Computed values

formula  space group  system  theory  remark  specific surface energy [J/m2]
YSc2N3  P21/m  (100) surface, 16.9 Å film  LDA  doubtful: it includes the strain energy of another functional's geometry  3.0
Hf2AlC MAX phase  P63/mmc  (10-10) surface, 11.2 Å film  PET-MAD-S 1.6 (machine-learned potential)  -  2.7
Ca2Ag6Zn intermetallic  P-3m1, No. 164  (0001) facet, 12.1 Å thick film  GGA-PBEsol  -  0.8
TaW2Mo4 intermetallic  I4mm, No. 107  (110) facet, 6.7 Å thick film  EAM (force field)  -  2.3
aluminum phosphide (AlP)  P4_2/mnm, No. 136  (001) facet, 7.8 Å thick film  PET-OMat-S (machine-learned potential)  -  0.8
FePtPdNi intermetallic  I-4m2, No. 119  (100) facet, 7.6 Å thick film  HSE06  doubtful: it includes the strain energy of another functional's geometry  1.7
AlAs4Ga4Sb  R3m, No. 160  (11-20) facet, 4.1 Å thick film  r²SCAN  -  0.5
Pd2CuSn4  R-3m  (0001) surface, 9.0 Å film  HSEsol  doubtful: it includes the strain energy of another functional's geometry  0.9
strontium calcium germanide (SrCaGe)  F-43m, No. 216  (110) facet, 13.0 Å thick film  PBEsol+D3(BJ)  doubtful: it includes the strain energy of another functional's geometry  0.9
ZrCrB  P4/nmm  (001) surface, 13.4 Å film  LDA  -  2.0
GeO8Sc4  C2/m, No. 12  (100) facet, 10.1 Å thick film  SevenNet-0 (machine-learned potential)  -  1.0
Ge2MoSi2W  Amm2, No. 38  (010) facet, 9.2 Å thick film  r²SCAN+SOC  doubtful: it includes the strain energy of another functional's geometry  2.0
calcium vanadium boride (CaVB4)  P6/mmm, No. 191  (11-20) facet, 7.6 Å thick film  BEEF-vdW  doubtful: it includes the strain energy of another functional's geometry  2.2
Ti2NbPd8 intermetallic  C2/m, No. 12  (001) facet, 6.0 Å thick film  r²SCAN  -  1.9
VCo2Ga3 intermetallic  P4/mmm, No. 123  (110) facet, 7.9 Å thick film  HSE06  doubtful: it includes the strain energy of another functional's geometry  1.8
Sc4Rh2AuCu  R-3m  (10-10) surface, 6.6 Å film  HSE06  doubtful: it includes the strain energy of another functional's geometry  1.5
Ag2Cu2In intermetallic  R-3m, No. 166  (10-11) facet, 7.5 Å thick film  r²SCAN  -  0.6
YRhPdZn intermetallic  F-43m, No. 216  (110) facet, 4.5 Å thick film  optB86b-vdW  doubtful: it includes the strain energy of another functional's geometry  1.2
Sc2Pd2Ag  P4/mbm  (100) surface, 14.7 Å film  GGA-PBEsol  -  1.6
WCr2 intermetallic  P6_3/mmc, No. 194  (10-10) facet, 12.4 Å thick film  HISS  doubtful: it includes the strain energy of another functional's geometry  3.6
Ir3Zn2  R-3m  (10-11) surface, 4.7 Å film  HSE06  doubtful: it includes the strain energy of another functional's geometry  2.3
MgY2Au intermetallic  P4/mmm, No. 123  (110) facet, 10.4 Å thick film  r²SCAN+D3(BJ)-ATM  -  1.2
Rb2MgClBr3  Immm  (100) surface, 10.0 Å film  HSE06  -  0.2
antifluorite GeMg2  -  (111) facet, 3.7 Å thick film  PET-OMat-S (machine-learned potential)  -  0.6